DFT results

r²SCAN predicts that the V_N–H_i center in h-BN [P6_3/mmc] (at the measured lattice, charge 0, Cs symmetry, atom: the defect's H, with 1 B as neighbours) has a largest eigenvalue of the on-site force-constant matrix (all other atoms held fixed) of 24.6 eV/Å², an intermediate principal value of the onsite force-constant tensor Φii (all other atoms clamped) of 4.05 eV/Å², a smallest eigenvalue of the on-site force-constant matrix with all other atoms held fixed of 3.47 eV/Å² and a harmonic zero-point energy difference (H minus D) of 81 meV.
r2SCAN + Boltzmann transport with a constant relaxation time predicts that ZrPtSi [Pnma] (r2SCAN structure, axes b < a < c) (remark: this method missed its lab check on Hall coefficients for a constant mean free path; the mean Hall coefficient's sign depends on the scattering that is assumed) has a weak-field ordinary Hall coefficient at 295 K with the magnetic field along the a axis of -190 ×10⁻¹⁰ m³/C, an ordinary RH at 295 K (H ∥ b, low-field limit, negative if electron-like) of 39.1 ×10⁻¹⁰ m³/C, an ordinary Hall coefficient R0 in the low-field limit (T = 295 K, H ∥ c, negative for electrons) of 38.1 ×10⁻¹⁰ m³/C and an ordinary Hall coefficient R0 in the weak-field limit at 295 K, averaged over directions (negative for electron-like carriers) of -37.7 ×10⁻¹⁰ m³/C.
LC-ωPBE-D3(BJ)/SMD//B3LYP-D4 with no outer waters gives complex formation in aqueous solution according to [Cu(H2O)4]⁺ + C6H5N3 ⇄ [Cu(C6H5N3)(H2O)2]⁺ + 2 H2O (ligand, in any protonation state: benzotriazole) (remark: the same calculation in ωB97M-V/SMD missed its lab check; the method's mean absolute error on like measurements is 8.8 log units) a base-10 logarithm of the binding constant K at 25 °C of 7.1.
HSE06 (relaxed in HSE06) predicts that chlorine substituting for oxygen in amorphous gallium zinc oxide with Ga:Zn = 5:1 (O site, originally CN = 4 with r(O–Ga) = 1.90, 1.92 Å and r(O–Zn) = 2.01, 2.12 Å, EC − EF = 0, w.r.t. ½Cl2 and ½O2) (remark: a learned potential made the glass; not checked against measurements; one site in one model) has an energy required to form the defect in charge state +1 of 3.42 eV and an energy required to form the defect in charge state -1 of 3.67 eV.
HSE predicts that a-InGaZnO (In:Ga:Zn = 4:2:3) with one O atom replaced by F (O site originally coordinated by Ga (1.80 Å), Zn (1.89 Å) and In (2.14 Å), EF at the CBM, referenced to ½F2 and ½O2) (remark: a learned potential made the glass; not checked against measurements; one site in one model) has an energy required to form the defect in charge state +1 of -0.62 eV.
LC-ωPBE-D3(BJ)/SMD//B3LYP-D4 with no outer waters predicts that the aqueous conversion of [MoCl(OH)3(H2O)2] (distorted octahedral, triplet) to [MoOCl(OH)(H2O)3] (octahedral, singlet) (H₂O(l) used to balance the equation) (remark: not checked against measurements) has a ΔG⦵ at 25 °C of 38.2 kJ mol⁻¹.
ωB97M-V//ωB97X-D3(BJ) predicts that bond scission in a free V(NH2)2 molecule to form V(NH2) and NH2 (remark: not checked against measurements) has a dissociation energy at 0 K of 3.73 eV.
r2SCAN+rVV10 predicts that gallium-doped Hf0.5Zr0.5O2 in the polar Pca2_1 phase, Ga on 6.25% of cation sites with compensating V_O on 1.56% of O sites ((111) film with εxx = εyy = +1% in the film plane, one quasirandom Hf15Zr15Ga2O63 supercell, monodomain, index 1 for the long axis, index 3 for the polarization direction relative to fluorite) (remark: not checked against measurements) has a stiffness coefficient C11 of 313 GPa, a stiffness coefficient C22 of 378 GPa, a stiffness coefficient C33 of 388 GPa, a stiffness coefficient C23 of 127 GPa, a stiffness coefficient C13 of 93 GPa and a stiffness coefficient C12 of 118 GPa.
r²SCAN gives missing O atom near the interface of amorphous SiO2 with amorphous InGaZnO4 (5.9 Å into the amorphous SiO2 from interface 2, total charge 0, reaction: Si-Si + H2 → Si-H + H-Si) (remark: one path at one site in one model; may include a change elsewhere in the stack; not checked against measurements) an energy of the initial state with respect to the neutral site plus free H2 of -0.02 eV, an energy of the transition state with respect to the neutral site plus free H2 of 2.47 eV and a final-state energy relative to the isolated neutral site and gas-phase H2 of 0.44 eV.
PBE0-D3(BJ) predicts that gaseous MgEtCl has a Mg-L bond length (L bound through C) of 2.083 Å, a Mg-L bond length (L bound through Cl) of 2.195 Å, an intrinsic atomic orbital charge on the central Mg of 1.45 e and a q_Bader(Mg), central atom of 1.59 e.
B3LYP-D4/C-PCM with no outer waters gives aqueous [TiO(NH3)(H2O)4]²⁺ (octahedral, singlet) a highest harmonic frequency of 3830 cm-1.
scalar-relativistic CCSD(T) gives a single gas-phase pair of neutral Co and I atoms (lowest electronic state found, classical scattering, repulsive part of the potential, vs. center-of-mass energy) (remark: not checked against measurements) a σm at 100 eV of 4.40 Å².